Compound & Space group & Case & Method & Remark & Result \\
\hline
CoVS2Br2 & - & two-dimensional (2D) nanosheet, biaxial in-plane strain ε = +2.25% & HSEsol & doubtful: the run may have ended in a false, metastable or unconverged electronic or spin state & net magnetization 0.34 μB/atom \\
VOCl (vanadium(III) oxychloride) & - & two-dimensional (2D) nanosheet, biaxial in-plane strain ε = +2% & r2SCAN+rVV10 & - & VBM depth below vacuum 5.89 eV \\
LaFe3Si2 & P6/mmm, hexagonal & under biaxial strain of +1.2% in the (0001) plane & rSCAN & doubtful & elastic strain energy 2.511 meV/atom \\
CrFeZnIn & P4mm, tetragonal & - & PBE+rVV10L & - & N(EF) 0.474 states/eV per atom; ⟨vF⟩ 2.667 10⁵ m/s; DOS spin polarization near EF 10.06 %; maximum spin magnetic moment on a single atom 3.046 μB \\
monoclinic zirconium dioxide & - & - & DFT (PBE) & - & minimum first-shell distance around Zr 2.059 Å; d_max from Zr to its first coordination shell 2.298 Å \\
W3Re & Immm, orthorhombic & - & WC & doubtful: it includes the strain energy of another functional's geometry & E_f 0.05 eV per atom \\
LaIr3Si2 & P6/mmm, hexagonal & - & DFT (PBE) & - & E_f -0.93 eV per atom \\
Mg7Ta & Fm-3m, cubic & ε_[001] = +2%, uniaxial & MACE-MPA-0 (machine-learned potential) & - & elastic strain energy 0.766 meV/atom; uniaxial stress (tension positive) 0.613 GPa \\